Calculated properties

compound  system  method  remark  result
otherwise clean Si(001)-2×1 with rebonded SB steps  reaction CH3* + H* → CH4(g) (recombinative desorption) at two neighbouring rebonded atoms at a step's foot (Si-CH3 and Si-H), 4.73 nm² cell  r2SCAN+rVV10  a structure isn't fully relaxed; other bonds change too; the steps were kept buckled, though a level form with spins is lower in some methods  ΔZPE of reaction (to separated products) -0.02 eV
clean amorphous InGaZnO₄ surface  etch step *GaF2 + HF(g) → *GaF2-F + H (on 1 O) (HF splitting its H-F bond; once the site has reacted with 2 HF), 1.16 nm² surface cell  r2SCAN+rVV10  a surface atom is also pulled from its site; one patch of a glass that a learned potential made; other bonds change too; the product isn't quite the equation's  ΔZPE of reaction (separated reactants → product) 0.11 eV
AlN(0001) (top-layer Al sites: 75% Al-OH, 25% Al-H₂O)  etch step *Al + *OH + HF(g) + NH3(g) → *Al-F + H2O(g) + NH3(g) (HF turning OH into H2O, with NH3 as the proton's relay), 1.00 nm² surface cell  r2SCAN+rVV10  other bonds change too; the polar slab has an unscreened field; the surface is metastable, as it has a lower form  zero-point vibrational energy (ZPVE) correction to the reaction energy, with reactants and products at infinite separation 0.00 eV
OH-covered wurtzite ZnO(0001) with 5.6 bridging OH groups per nm²  reaction OH* + aniline → NHPh* + H2O (surface group's replacement), 1.08 nm² surface cell  r2SCAN+rVV10  the polar slab has an unscreened field; the product isn't quite the equation's  ZPE contribution to the overall reaction energy, with reactants and products both at infinite separation -0.09 eV
amorphous Si₃₆N₂₂C₂₈H₅₄ (SiCN:H, [H] = 39 at.%)  reaction Si-N + H2 → Si-H + H-N of one molecule with one Si-N bond, one 1.75 Å Si–N linkage selected for low TS energy, attack at the Si center bearing 2 N and 2 C, leaving N carrying 1 H and 2 Si at 108° and 115° to the linkage  r2SCAN+rVV10  the glass is a bond-switching model; the attacked bond doesn't fully break  ZPVE contribution to the reaction energy ΔEr (w.r.t. the gas-phase reactant and guest-free glass) 0.32 eV
clean Cu(100) surface  etch step Cl2(g) → 2 Cl (each on 4 Cu) (Cl2 breaking its Cl-Cl bond), 1.01 nm² surface cell  r2SCAN+rVV10  -  ΔZPE of reaction (separated reactants → product) 0.01 eV
α-cristobalite SiO2(101) with 4.9 F per nm²  ligand transfer F* + Hacac → acac* + HF, which hands acac to a top Si atom (originally bonded to 3 O and 1 F), 1.63 nm² cell  r2SCAN+rVV10  the product has a lower form  ZPE(separated products) − ZPE(separated reactants) -0.07 eV
fluorinated monoclinic HfO2(-111), with 18.3 F per nm²  ligand transfer F* + SiCl2(CH3)2 → Cl* + SiFCl(CH3)2, which hands Cl to a top Hf atom (originally bonded to 5 F and 3 O), 1.31 nm² cell  r2SCAN+rVV10  the ligand ends on another atom; the starting site has a lower form; the surface is metastable, as it has a lower form  ZPE(separated products) − ZPE(separated reactants) 0.00 eV
pristine rutile SnO₂(110)  etch step HBr(g) → Br (on 1 Sn) + H (on 1 O) (HBr splitting its H-Br bond, starting over Sn and O), 1.29 nm² surface cell  r2SCAN+rVV10  sensitive to the slab's thickness  ΔZPE of reaction, from isolated reactants to product 0.16 eV
amorphous Si3N4 with 4.3 NH2 and 4.3 NH per nm²  etch step (*N)3SiF + HF(g) + H2O(g) → (*N)2SiF2 + *NH + H2O(g) (HF breaking the Si-N back bond, with H2O as the proton's relay), initial bond lengths at one Si site: Si–F 1.59 Å, Si–N 1.73, 1.76, 1.78 Å, cell area 1.16 nm²  r2SCAN+rVV10  its edge-sharing tetrahedra may be unusually reactive; one patch of a glass that a learned potential made; one site of one small amorphous model; the surface is metastable, as it has a lower form  ZPE(separated products) − ZPE(separated reactants) 0.13 eV
W(110) clean surface  reaction MoO2Cl2 → MoOCl2* + O* (dissociative adsorption), 1.13 nm² surface cell  r2SCAN+rVV10  -  ΔZPE of reaction (separated reactants → product) 0.00 eV
fluorinated α-Al₂O₃(0001) with 15.3×10¹⁴ F/cm²  ligand transfer F* + Hhfac → hfac* + HF, which hands hfac to a top Al atom (originally bonded to 3 O and 3 F), 1.37 nm² surface cell  r2SCAN+rVV10  the ligand ends on another atom  ZPE(separated products) − ZPE(separated reactants) -0.14 eV